Relaxed structures from a DFT study of Al on Si's site next to O on C's site in SiC (P63mc)

They can include metastable forms and reference structures, such as a clean host or a free molecule. Learned potentials proposed many of the starting structures, and made any amorphous part.

A periodic cell (AlC199OSi199, charge +1), relaxed in HSE06:
400
Lattice="15.3642 0 0 -7.6821 13.3058 0 0 0 20.1129" pbc="T T T"
Si 0 0.001 -0.001
Si 3.073 0.001 -0.001
Si 6.146 0.001 -0.002
Si -1.537 2.662 -0.001
Si 1.537 2.662 -0.001
Si 4.609 2.662 -0.001
Si 7.682 2.662 -0.001
Si -4.609 7.983 -0.002
Si -1.536 7.984 -0.002
Si 7.681 7.984 -0.002
Si -6.146 10.645 -0.002
Si -3.073 10.645 -0.002
C 0 0 1.887
C 3.073 0 1.888
C 6.145 0 1.887
C 9.219 0 1.884
C 12.291 0 1.884
C -1.537 2.662 1.885
C 1.537 2.661 1.888
C 4.608 2.661 1.888
C 7.682 2.662 1.885
C 10.755 2.661 1.885
C -3.073 5.323 1.885
C 0 5.323 1.885
C 3.073 5.323 1.884
C 6.146 5.323 1.885
C 9.218 5.323 1.885
C -4.609 7.983 1.887
C -1.536 7.984 1.887
C 1.536 7.984 1.885
C 4.609 7.984 1.885
C 7.682 7.984 1.887
C -6.146 10.645 1.888
C -3.073 10.645 1.888
C 0 10.644 1.886
C 3.073 10.645 1.885
C 6.146 10.644 1.886
Si -0.001 1.775 2.512
Si 3.073 1.773 2.515
Si 6.146 1.775 2.512
Si 9.219 1.774 2.512
Si 12.291 1.774 2.512
Si -1.536 4.435 2.512
Si 1.537 4.437 2.512
Si 4.609 4.437 2.512
Si 7.682 4.435 2.512
Si 10.755 4.435 2.512
Si -3.072 7.095 2.511
Si 0.001 7.096 2.512
Si 3.073 7.097 2.512
Si 6.145 7.096 2.512
Si 9.218 7.095 2.511
Si -4.609 9.757 2.509
Si -1.536 9.758 2.511
Si 1.537 9.757 2.512
Si 4.608 9.757 2.512
Si 7.681 9.758 2.511
Si -6.146 12.42 2.511
Si -3.073 12.42 2.511
Si 0.002 12.419 2.51
Si 3.073 12.419 2.511
Si 6.144 12.419 2.51
C -0.001 1.775 4.404
C 3.073 1.771 4.415
C 6.146 1.775 4.404
C 9.219 1.774 4.405
C 12.291 1.774 4.405
C -1.536 4.435 4.405
C 1.537 4.437 4.404
C 4.609 4.437 4.404
C 7.682 4.435 4.405
C 10.755 4.435 4.405
C -3.073 7.096 4.406
C 0 7.097 4.406
C 3.073 7.097 4.406
C 6.145 7.097 4.406
C 9.218 7.096 4.406
C -4.609 9.757 4.409
C -1.537 9.758 4.411
C 1.536 9.758 4.406
C 4.609 9.758 4.406
C 7.683 9.758 4.411
C -6.145 12.419 4.411
C -3.073 12.419 4.411
C 0.002 12.418 4.402
C 3.073 12.418 4.404
C 6.144 12.418 4.402
Si 3.073 -0.001 5.027
Si 6.152 0.002 5.02
Si 9.22 0.001 5.023
Si 12.289 0.001 5.023
Si 15.357 0.002 5.02
Si -1.538 2.661 5.025
Si 1.534 2.665 5.024
Si 4.612 2.665 5.024
Si 7.683 2.661 5.025
Si 10.755 2.661 5.025
Si -3.073 5.32 5.024
Si 0 5.322 5.024
Si 3.073 5.323 5.025
Si 6.145 5.322 5.024
Si 9.218 5.32 5.024
Si -1.536 7.98 5.023
Si 1.537 7.983 5.025
Si 4.608 7.983 5.025
Si 7.681 7.98 5.023
Si 10.755 7.978 5.02
Si -6.146 10.645 5.012
Si -3.072 10.645 5.012
Si 0.003 10.647 5.023
Si 3.073 10.646 5.024
Si 6.142 10.647 5.023
C 6.153 -0.001 6.903
C 9.22 0 6.91
C 12.289 0 6.91
C 15.357 -0.001 6.903
C -1.537 2.661 6.913
C 1.536 2.665 6.906
C 4.61 2.664 6.906
C 7.682 2.661 6.913
C 10.755 2.661 6.913
C -3.073 5.322 6.912
C 0 5.324 6.912
C 3.073 5.323 6.912
C 6.146 5.324 6.912
C 9.218 5.322 6.912
C -1.537 7.984 6.913
C 1.536 7.984 6.913
C 4.609 7.984 6.913
C 7.682 7.984 6.913
C 10.755 7.98 6.913
C -6.143 10.643 6.931
C -3.076 10.643 6.931
C -0.002 10.645 6.914
C 3.073 10.645 6.913
C 6.147 10.645 6.914
C -4.609 13.299 6.954
Si -4.609 11.521 7.439
Si 1.51 0.901 7.547
Si 4.636 0.901 7.547
Si 7.689 0.889 7.542
Si 10.755 0.888 7.541
Si 13.82 0.889 7.542
Si 3.073 3.548 7.541
Si 9.219 3.547 7.541
Si 12.291 3.547 7.541
Si -0.002 3.551 7.542
Si 6.147 3.551 7.542
Si -1.536 6.206 7.54
Si 1.537 6.209 7.541
Si 4.609 6.209 7.541
Si 7.681 6.206 7.54
Si 10.755 6.201 7.54
Si -3.072 8.855 7.533
Si 0.002 8.87 7.54
Si 3.073 8.871 7.541
Si 6.143 8.87 7.54
Si 9.217 8.855 7.533
Si -1.526 11.542 7.532
Si 1.538 11.535 7.539
Si 4.607 11.535 7.539
Si 7.672 11.542 7.532
C 1.46 0.915 9.4
C 4.685 0.915 9.4
C 7.7 0.885 9.434
C 10.755 0.887 9.433
C 13.81 0.885 9.434
C 3.073 3.545 9.432
C 9.22 3.55 9.433
C 12.289 3.55 9.433
C -0.008 3.561 9.433
C 6.154 3.561 9.433
C -1.542 6.215 9.432
C 1.536 6.211 9.433
C 4.61 6.211 9.433
C 7.687 6.215 9.432
C 10.755 6.21 9.433
C -3.085 8.875 9.429
C -0.003 8.873 9.433
C 3.073 8.872 9.433
C 6.148 8.873 9.433
C 9.23 8.875 9.429
O -4.609 11.419 9.391
C -1.562 11.542 9.427
C 1.532 11.534 9.432
C 4.613 11.534 9.432
C 7.707 11.542 9.427
Si 1.525 2.664 10.05
Si 4.621 2.664 10.05
Si -0.012 0.025 10.058
Si 6.157 0.025 10.058
Si 9.225 0.004 10.058
Si 12.285 0.004 10.058
Al 3.073 0.088 10.074
Si -1.539 2.663 10.056
Si 7.684 2.663 10.056
Si 10.755 2.661 10.056
Si -0.001 5.327 10.057
Si 3.073 5.319 10.055
Si 6.147 5.327 10.057
Si 9.218 5.319 10.057
Si 12.292 5.319 10.057
Si -1.526 7.977 10.06
Si 1.539 7.982 10.056
Si 4.606 7.982 10.056
Si 7.672 7.977 10.059
Si 10.755 7.967 10.066
Si -2.997 10.59 10.079
Si 0.005 10.643 10.059
Si 3.073 10.644 10.057
Si 6.141 10.643 10.059
Si 9.142 10.59 10.079
C -0.001 0.001 11.943
C 6.147 0.001 11.943
C 9.22 0 11.943
C 12.29 0 11.943
C -1.537 2.661 11.941
C 1.537 2.659 11.94
C 4.609 2.659 11.94
C 7.682 2.661 11.941
C 10.755 2.661 11.942
C -3.073 5.322 11.941
C -0.001 5.324 11.942
C 3.073 5.322 11.94
C 6.146 5.324 11.942
C 9.218 5.322 11.941
C -4.609 7.982 11.943
C -1.539 7.985 11.94
C 1.536 7.985 11.941
C 4.61 7.985 11.941
C 7.684 7.985 11.94
C -0.003 10.648 11.939
C 3.073 10.646 11.941
C 6.149 10.648 11.939
C -6.128 10.656 11.923
C -3.091 10.656 11.923
C -4.609 13.289 12.013
Si 0 1.777 12.573
Si 3.073 1.769 12.58
Si 6.145 1.777 12.573
Si 9.219 1.775 12.573
Si 12.291 1.775 12.573
Si -1.536 4.434 12.572
Si 1.537 4.433 12.57
Si 4.608 4.433 12.57
Si 7.681 4.434 12.572
Si 10.755 4.433 12.573
Si -3.071 7.091 12.575
Si 0.003 7.095 12.573
Si 3.073 7.095 12.571
Si 6.143 7.095 12.573
Si 9.217 7.091 12.575
Si -4.609 9.748 12.577
Si -1.53 9.756 12.57
Si 1.538 9.758 12.572
Si 4.607 9.758 12.572
Si 7.676 9.756 12.57
Si -6.144 12.435 12.587
Si -3.075 12.435 12.587
Si 0.001 12.424 12.574
Si 3.073 12.42 12.574
Si 6.144 12.424 12.574
C 0 1.774 14.465
C 3.073 1.779 14.471
C 6.145 1.774 14.465
C 9.218 1.775 14.463
C 12.291 1.775 14.463
C -1.537 4.436 14.463
C 1.536 4.436 14.462
C 4.61 4.436 14.462
C 7.682 4.436 14.463
C 10.755 4.436 14.463
C -3.074 7.097 14.462
C -0.001 7.098 14.462
C 3.073 7.097 14.462
C 6.146 7.098 14.462
C 9.219 7.097 14.462
C -4.609 9.76 14.46
C -1.541 9.76 14.457
C 1.535 9.759 14.461
C 4.61 9.759 14.461
C 7.687 9.76 14.457
C -6.154 12.414 14.473
C -3.065 12.414 14.473
C 0.001 12.42 14.463
C 3.073 12.419 14.464
C 6.144 12.42 14.463
Si 3.073 0 15.084
Si 6.149 0.001 15.09
Si 9.219 0.001 15.086
Si 12.29 0.001 15.086
Si 15.361 0.001 15.09
Si -1.536 2.661 15.086
Si 1.536 2.663 15.088
Si 4.609 2.663 15.088
Si 7.682 2.661 15.086
Si 10.755 2.661 15.085
Si -3.073 5.321 15.086
Si 0 5.322 15.085
Si 3.073 5.322 15.084
Si 6.145 5.322 15.085
Si 9.218 5.321 15.086
Si -4.609 7.982 15.086
Si -1.537 7.983 15.084
Si 1.537 7.984 15.085
Si 4.609 7.984 15.085
Si 7.682 7.983 15.084
Si -6.147 10.647 15.091
Si -3.072 10.647 15.091
Si 0 10.647 15.084
Si 3.073 10.646 15.085
Si 6.145 10.647 15.084
C -0.001 0.001 16.974
C 3.073 0 16.971
C 6.147 0.001 16.974
C 9.218 0 16.971
C 12.291 0 16.971
C -1.537 2.662 16.971
C 1.536 2.662 16.973
C 4.61 2.662 16.973
C 7.682 2.662 16.971
C 10.755 2.662 16.97
C -3.073 5.323 16.97
C 0 5.323 16.97
C 3.073 5.323 16.97
C 6.146 5.323 16.97
C 9.218 5.323 16.97
C -4.609 7.984 16.97
C -1.537 7.985 16.969
C 1.536 7.984 16.969
C 4.609 7.984 16.969
C 7.682 7.985 16.969
C -6.145 10.643 16.973
C -3.073 10.643 16.973
C -0.001 10.644 16.968
C 3.073 10.645 16.97
C 6.147 10.644 16.968
Si 1.536 0.888 17.6
Si 4.609 0.888 17.6
Si 7.683 0.888 17.601
Si 10.755 0.888 17.599
Si 13.827 0.888 17.601
Si 0 3.549 17.6
Si 3.073 3.549 17.6
Si 6.146 3.549 17.6
Si 9.218 3.548 17.599
Si 12.291 3.548 17.599
Si -1.536 6.21 17.598
Si 1.537 6.209 17.598
Si 4.609 6.209 17.598
Si 7.682 6.21 17.598
Si 10.755 6.209 17.599
Si -3.073 8.87 17.601
Si 0 8.871 17.598
Si 3.073 8.871 17.598
Si 6.145 8.871 17.598
Si 9.218 8.87 17.601
Si -4.609 11.533 17.601
Si -1.536 11.532 17.6
Si 1.536 11.532 17.598
Si 4.609 11.532 17.598
Si 7.682 11.532 17.6
C 1.537 0.887 19.492
C 4.609 0.887 19.492
C 7.682 0.888 19.492
C 10.755 0.887 19.49
C 13.828 0.888 19.492
C 0 3.549 19.492
C 3.073 3.549 19.492
C 6.146 3.549 19.492
C 9.218 3.549 19.491
C 12.291 3.549 19.491
C -1.537 6.21 19.49
C 1.536 6.21 19.49
C 4.609 6.21 19.49
C 7.682 6.21 19.49
C 10.755 6.21 19.491
C -3.073 8.87 19.492
C 0 8.871 19.49
C 3.073 8.871 19.49
C 6.146 8.871 19.49
C 9.219 8.87 19.492
C -4.609 11.532 19.493
C -1.537 11.532 19.492
C 1.536 11.532 19.49
C 4.61 11.532 19.49
C 7.682 11.532 19.492
Si 9.219 0 20.11
Si 12.291 0 20.11
Si 10.755 2.662 20.111
Si -3.073 5.322 20.111
Si 0 5.323 20.111
Si 3.073 5.323 20.111
Si 6.145 5.323 20.111
Si 9.218 5.322 20.111
Si 1.537 7.983 20.11
Si 4.609 7.983 20.11
Si 0 10.644 20.111
Si 3.073 10.644 20.11
Si 6.145 10.644 20.111

A periodic cell (AlC199OSi199, net moment 1 μB), relaxed in HSE06:
400
Lattice="15.3642 0 0 -7.6821 13.3058 0 0 0 20.1129" pbc="T T T"
Si 3.072 0 -0.002
Si 6.145 0 0
Si 9.218 0.001 0
Si -1.538 2.662 -0.002
Si 7.681 2.662 -0.001
Si 10.754 2.662 -0.002
Si -3.074 5.322 0
Si -0.001 5.322 -0.001
Si -4.61 7.984 0
Si -1.537 7.984 0.002
Si 1.536 7.983 -0.001
Si -3.074 10.645 0.001
Si -0.001 10.644 0.002
Si 3.072 10.645 -0.002
C 3.07 0.001 1.886
C 6.142 0 1.888
C 9.216 0.001 1.885
C 12.287 0.001 1.883
C 15.36 0.001 1.883
C 1.534 2.663 1.884
C 4.607 2.662 1.885
C 7.68 2.662 1.885
C 10.752 2.662 1.885
C 13.824 2.663 1.884
C -0.003 5.324 1.885
C 3.071 5.323 1.883
C 6.144 5.323 1.883
C 9.216 5.323 1.884
C 12.289 5.324 1.886
C -1.54 7.987 1.89
C 1.534 7.984 1.886
C 4.607 7.983 1.883
C 7.679 7.983 1.882
C 10.752 7.985 1.887
C -3.077 10.647 1.889
C -0.005 10.644 1.889
C 3.069 10.645 1.884
C 6.141 10.645 1.881
C 9.215 10.645 1.885
Si -0.004 1.776 2.511
Si 3.07 1.776 2.513
Si 6.143 1.775 2.513
Si 9.216 1.775 2.514
Si 12.288 1.775 2.513
Si -1.539 4.437 2.514
Si 1.534 4.438 2.512
Si 4.607 4.436 2.511
Si 7.68 4.436 2.513
Si 10.752 4.436 2.514
Si -3.075 7.097 2.515
Si -0.003 7.098 2.515
Si 3.07 7.097 2.512
Si 6.142 7.096 2.511
Si 9.215 7.097 2.512
Si -4.612 9.759 2.514
Si -1.543 9.761 2.521
Si 1.532 9.758 2.514
Si 4.604 9.757 2.51
Si 7.675 9.757 2.506
Si -6.15 12.421 2.51
Si -3.077 12.42 2.516
Si -0.002 12.419 2.514
Si 3.069 12.419 2.512
Si 6.14 12.419 2.509
C -0.006 1.777 4.402
C 3.067 1.777 4.406
C 6.142 1.775 4.405
C 9.215 1.775 4.406
C 12.287 1.776 4.405
C -1.54 4.438 4.406
C 1.532 4.44 4.402
C 4.606 4.437 4.402
C 7.679 4.436 4.405
C 10.752 4.437 4.406
C -3.077 7.099 4.407
C -0.006 7.101 4.407
C 3.068 7.097 4.404
C 6.14 7.096 4.403
C 9.214 7.098 4.405
C -4.617 9.76 4.41
C -1.55 9.765 4.421
C 1.529 9.758 4.406
C 4.601 9.756 4.401
C 7.669 9.756 4.397
C -6.153 12.422 4.403
C -3.081 12.422 4.413
C -0.003 12.419 4.404
C 3.068 12.419 4.404
C 6.137 12.419 4.399
Si 3.064 0.007 5.026
Si 6.146 0.001 5.025
Si 9.215 0.001 5.027
Si 12.285 0.001 5.024
Si 15.353 0.003 5.019
Si 1.529 2.668 5.023
Si 4.606 2.664 5.024
Si 7.679 2.662 5.027
Si 10.751 2.662 5.027
Si 13.823 2.664 5.027
Si -0.004 5.326 5.027
Si 3.069 5.323 5.026
Si 6.142 5.322 5.025
Si 9.215 5.323 5.026
Si 12.288 5.324 5.028
Si -1.542 7.986 5.031
Si 1.532 7.984 5.027
Si 4.604 7.983 5.024
Si 7.675 7.983 5.021
Si 10.751 7.983 5.025
Si -0.005 10.647 5.03
Si 3.066 10.645 5.025
Si 6.133 10.645 5.019
Si 9.2 10.644 5.006
Si -3.089 10.654 5.04
C 3.058 0.009 6.926
C 9.215 0 6.913
C 12.282 0.001 6.91
C 15.347 0.003 6.899
C 1.528 2.672 6.902
C 4.605 2.664 6.904
C 7.679 2.662 6.913
C 10.751 2.664 6.913
C 13.822 2.666 6.912
C -3.076 5.327 6.914
C -0.005 5.329 6.911
C 3.07 5.323 6.911
C 6.143 5.323 6.911
C 9.216 5.325 6.912
C -4.612 7.987 6.914
C -1.543 7.992 6.918
C 1.533 7.984 6.913
C 4.604 7.983 6.911
C 7.674 7.984 6.908
C -0.009 10.646 6.916
C 3.064 10.643 6.91
C 6.128 10.644 6.904
C 9.186 10.64 6.893
C -1.534 13.303 6.905
C -3.11 10.663 6.963
Si 1.503 0.907 7.547
Si 4.622 0.893 7.543
Si 7.682 0.888 7.545
Si 10.749 0.889 7.543
Si 13.814 0.892 7.542
Si 3.068 3.546 7.54
Si 6.142 3.548 7.542
Si 9.215 3.55 7.542
Si -0.006 3.556 7.543
Si 12.287 3.552 7.543
Si -1.539 6.213 7.546
Si 1.534 6.209 7.543
Si 4.606 6.208 7.541
Si 7.678 6.209 7.539
Si 10.752 6.21 7.543
Si -0.001 8.872 7.545
Si 3.069 8.87 7.542
Si 6.137 8.871 7.538
Si 9.21 8.866 7.525
Si -4.68 11.547 7.473
Si 1.533 11.533 7.545
Si 4.596 11.534 7.539
Si 7.65 11.541 7.527
Si -3.079 8.871 7.552
Si -1.537 11.541 7.55
O -4.972 11.607 9.215
C 1.445 0.932 9.398
C 4.676 0.895 9.396
C 7.701 0.888 9.436
C 10.751 0.892 9.434
C 13.799 0.893 9.432
C 3.072 3.54 9.43
C -0.011 3.564 9.433
C 6.15 3.556 9.433
C 9.219 3.555 9.434
C 12.285 3.556 9.434
C -1.532 6.207 9.437
C 1.54 6.207 9.434
C 4.61 6.208 9.432
C 7.687 6.219 9.431
C 10.754 6.22 9.434
C -3.058 8.847 9.44
C 0.01 8.868 9.437
C 3.077 8.869 9.434
C 6.144 8.873 9.43
C 9.23 8.894 9.418
C -1.479 11.544 9.436
C 1.555 11.532 9.436
C 4.6 11.535 9.431
C 7.642 11.543 9.421
Al 3.049 0.029 10.036
Si 15.342 0.026 10.047
Si 4.615 2.644 10.045
Si 1.52 2.66 10.046
Si 9.134 10.643 10.023
Si 6.159 0.015 10.055
Si 9.225 0.001 10.058
Si 12.28 0.004 10.055
Si 7.684 2.663 10.054
Si 10.753 2.665 10.055
Si 13.822 2.668 10.053
Si -3.072 5.327 10.057
Si 0.001 5.323 10.057
Si 3.075 5.313 10.053
Si 6.148 5.324 10.054
Si 9.22 5.327 10.055
Si -4.605 7.989 10.061
Si -1.517 7.973 10.067
Si 1.545 7.978 10.058
Si 4.61 7.979 10.054
Si 7.681 7.99 10.051
Si 0.032 10.639 10.067
Si 3.078 10.643 10.057
Si 6.123 10.647 10.053
Si -2.842 10.538 10.174
C -0.001 0 11.938
C 9.223 -0.001 11.944
C 12.291 0 11.942
C -1.536 2.662 11.941
C 1.54 2.655 11.938
C 4.612 2.653 11.936
C 7.685 2.661 11.941
C 10.756 2.663 11.941
C -3.071 5.324 11.943
C 0.006 5.319 11.944
C 3.077 5.317 11.94
C 6.15 5.322 11.94
C 9.222 5.325 11.941
C -4.604 7.988 11.941
C 1.544 7.98 11.945
C 4.615 7.982 11.94
C 7.69 7.988 11.934
C 3.082 10.642 11.944
C 6.15 10.646 11.938
C -6.119 10.664 11.894
C -1.531 13.301 11.944
C -1.525 7.976 11.952
C -3.038 10.632 12.008
C 0.017 10.641 11.952
C -4.604 13.279 11.998
Si 0.003 1.774 12.568
Si 3.077 1.754 12.566
Si 6.148 1.77 12.569
Si 9.221 1.774 12.57
Si 12.293 1.775 12.569
Si -1.533 4.435 12.57
Si 1.542 4.426 12.569
Si 4.613 4.427 12.565
Si 7.685 4.434 12.569
Si 10.758 4.436 12.57
Si -3.065 7.096 12.575
Si 0.01 7.088 12.577
Si 3.079 7.09 12.57
Si 6.15 7.096 12.568
Si 9.224 7.097 12.569
Si -1.505 9.743 12.599
Si -4.598 9.761 12.569
Si 1.55 9.754 12.577
Si 4.616 9.755 12.571
Si 7.692 9.764 12.552
Si -6.137 12.431 12.575
Si -3.071 12.423 12.588
Si 0.006 12.418 12.576
Si 3.076 12.418 12.573
Si 6.148 12.423 12.568
C 7.693 9.761 14.447
C 0.002 1.772 14.462
C 3.076 1.774 14.465
C 6.149 1.771 14.464
C 9.221 1.773 14.463
C 12.293 1.774 14.462
C -1.534 4.435 14.463
C 1.54 4.432 14.462
C 4.614 4.433 14.459
C 7.686 4.434 14.461
C 10.758 4.435 14.462
C -3.068 7.098 14.466
C 0.008 7.092 14.468
C 3.079 7.093 14.462
C 6.152 7.097 14.459
C 9.224 7.097 14.46
C -1.517 9.748 14.486
C -4.606 9.76 14.46
C 1.546 9.754 14.468
C 4.616 9.756 14.462
C -6.15 12.412 14.468
C -3.06 12.414 14.479
C 0.006 12.415 14.468
C 3.076 12.417 14.465
C 6.147 12.419 14.46
Si 9.222 -0.001 15.086
Si 12.293 0 15.083
Si -1.533 2.66 15.083
Si 1.541 2.658 15.083
Si 4.611 2.658 15.083
Si 7.684 2.66 15.083
Si 10.757 2.661 15.083
Si -3.07 5.322 15.084
Si 0.005 5.318 15.085
Si 3.077 5.318 15.082
Si 6.149 5.321 15.08
Si 9.222 5.322 15.082
Si -4.605 7.985 15.084
Si -1.527 7.977 15.094
Si 1.543 7.98 15.087
Si 4.614 7.982 15.082
Si 7.688 7.985 15.077
Si -6.141 10.646 15.086
Si -3.061 10.641 15.088
Si 0.012 10.642 15.094
Si 3.08 10.643 15.086
Si 6.152 10.646 15.078
Si -7.681 13.304 15.084
Si -4.605 13.302 15.08
Si -1.53 13.304 15.09
C 0 0 16.971
C 6.15 0 16.976
C 9.221 0 16.972
C 12.293 0 16.97
C -1.535 2.661 16.97
C 1.537 2.66 16.97
C 4.611 2.66 16.97
C 7.684 2.661 16.97
C 10.756 2.661 16.97
C -3.071 5.322 16.971
C 0.002 5.32 16.972
C 3.075 5.321 16.969
C 6.147 5.322 16.967
C 9.22 5.323 16.969
C -4.607 7.984 16.97
C -1.533 7.979 16.978
C 1.539 7.982 16.972
C 4.612 7.983 16.968
C 7.685 7.985 16.965
C -6.143 10.643 16.971
C -3.07 10.641 16.975
C 0.006 10.644 16.978
C 3.076 10.644 16.972
C 6.15 10.644 16.965
C -4.608 13.304 16.97
Si 1.538 0.886 17.598
Si 4.61 0.886 17.598
Si 7.684 0.887 17.601
Si 10.757 0.887 17.598
Si 13.829 0.887 17.598
Si 0.002 3.546 17.599
Si 3.074 3.546 17.597
Si 6.147 3.547 17.597
Si 9.22 3.548 17.598
Si 12.292 3.548 17.598
Si -1.534 6.207 17.602
Si 1.538 6.207 17.599
Si 4.611 6.208 17.596
Si 7.683 6.21 17.595
Si 10.757 6.209 17.598
Si -3.07 8.869 17.602
Si 0.003 8.869 17.603
Si 3.075 8.87 17.599
Si 6.148 8.87 17.595
Si 9.221 8.87 17.598
Si -4.607 11.531 17.599
Si -1.534 11.531 17.602
Si 1.54 11.532 17.603
Si 4.612 11.532 17.596
Si 7.684 11.532 17.597
C 1.536 0.887 19.491
C 4.609 0.887 19.491
C 7.682 0.887 19.493
C 10.754 0.888 19.49
C 13.827 0.888 19.49
C -0.001 3.548 19.491
C 3.072 3.548 19.49
C 6.145 3.548 19.49
C 9.218 3.549 19.49
C 12.29 3.549 19.491
C -1.537 6.209 19.494
C 1.536 6.209 19.491
C 4.609 6.209 19.489
C 7.682 6.21 19.487
C 10.755 6.21 19.491
C -3.073 8.87 19.494
C 0 8.87 19.494
C 3.073 8.87 19.491
C 6.145 8.87 19.488
C 9.218 8.87 19.491
C -4.61 11.531 19.492
C -1.537 11.531 19.494
C 1.536 11.532 19.494
C 4.609 11.532 19.489
C 7.682 11.532 19.49
Si -0.001 0.001 20.109
Si 12.29 0.001 20.11
Si 1.536 2.661 20.111
Si 4.608 2.661 20.111
Si 3.073 5.322 20.11
Si 6.145 5.322 20.109
Si 9.218 5.323 20.11
Si 4.609 7.983 20.109
Si 7.681 7.983 20.109
Si -6.147 10.645 20.11
Si 6.144 10.645 20.108
